DFT results

Sr3(BO3)P (P63/mmc), Li on Sr's site, site 4f at 1/3 2/3 0.6 by DD-RSH-CAM (remark: further charges may be stable) → acceptor level (−/0) above E_v 0.90 eV, acceptor level (−/0) below E_c 2.67 eV
ditellurium pentoxide (P2_1, No. 4), Te vacancy defect by hybrid DFT (HSE06) (remark: further charges may be stable) → double donor level (+/2+) above E_v 1.58 eV, double donor level (+/2+) below E_c 1.59 eV, donor level (0/+) above E_v 1.77 eV, donor level (0/+) below E_c 1.40 eV, acceptor level (−/0) above E_v 2.12 eV, acceptor level (−/0) below E_c 1.05 eV
4H-silicon carbide, N-for-C substitution paired with a N-for-C substitution by hybrid DFT (HSE06) (remark: N_C–N_C(+1) may not be converged) → double donor level (+/2+) above E_v 2.77 eV, double donor level (+/2+) below E_c 0.37 eV, donor level (0/+) above E_v 2.88 eV, donor level (0/+) below E_c 0.26 eV
HfO2 (Pca21), Al on Hf's site next to F on O's site by hybrid DFT (HSE06) → donor level (0/+) above E_v 0.65 eV, donor level (0/+) below E_c 5.43 eV, transition level (2−/0) above E_v 5.58 eV, transition level (2−/0) below E_c 0.51 eV
Sr2Si2Se5 (P2_1/c, No. 14), O-for-Se substitution, on the 4e position, fractional coordinates 0.09, 0.08, 0.94 by hybrid DFT (HSE06) → transition level (2−/0) above E_v 2.37 eV, transition level (2−/0) below E_c 0.48 eV
germanium disulfide (P4_2/nmc, No. 137), F-for-S substitution by hybrid DFT (HSE06) → donor level (0/+) above E_v 0.98 eV, donor level (0/+) below E_c 1.28 eV, acceptor level (−/0) above E_v 1.40 eV, acceptor level (−/0) below E_c 0.86 eV
Ga8SbAs7 (F-43m, No. 216), C-for-Sb substitution by hybrid DFT (HSE06) → acceptor level (−/0) above E_v 0.03 eV, acceptor level (−/0) below E_c 0.89 eV
Si5O(PO4)6 (R-3), C on O's site, site 18f at 0.08 0.87 0.14 by r2SCAN with HSE06 band edges → transition level (0/2+) above E_v 2.61 eV, transition level (0/2+) below E_c 5.23 eV, acceptor level (−/0) above E_v 4.63 eV, acceptor level (−/0) below E_c 3.22 eV, double acceptor level (2−/−) above E_v 4.63 eV, double acceptor level (2−/−) below E_c 3.21 eV
magnesium tetraphosphide (P2_1/c, No. 14), O-for-P substitution, on the 4e position, fractional coordinates 0.25, 0.21, 0.75 by hybrid DFT (HSE06) (remark: further charges may be stable) → transition level (−/+) above E_v 0.67 eV, transition level (−/+) below E_c 0.53 eV
Hf3O3N2 (Cm, No. 8), Al-for-Hf substitution, Wyckoff site 2a, x = 0, y = 0, z = 0 by r2SCAN with HSE06 band edges (remark: further charges may be stable) → acceptor level (−/0) above E_v 0.48 eV, acceptor level (−/0) below E_c 3.94 eV
AGGS (I-4, No. 82), Si-for-Ga substitution by DD-RSH-CAM → transition level (−/+) above E_v 2.85 eV, transition level (−/+) below E_c 0.89 eV
MgHg3Te4 (P-43m), interstitial H by hybrid DFT (HSE06) → donor level (0/+) above E_v 0.77 eV, donor level (0/+) below E_c 0.00 eV